Crystal & Case & Functional & Remark & Segregation energy from a substitutional site in bulk Cu (negative if bound) [eV] \\
\hline
fcc Cu Σ5 (001) twist grain boundary containing P & solute at the most compressed Cu site of the GB, 1 atom per 0.64 nm² & DFT-r2SCAN & this method missed its lab check & 0.00 \\